compound	space group	case	functional	remark	total magnetic moment per atom [μ_B/atom]	measured
cubic Ni-Fe compound Ni3Fe	Fm-3m	-	r²SCAN	-	1.2	Fe0.25Ni0.75 (Pm-3m): saturation moment per atom = 1.22 μB (single crystal, 300 K, atomically ordered, volume magnetization)
CrMoN2	P-3m1	P-3m1 order with 62% unlike pairs	GGA-PBE	doubtful	0.1	-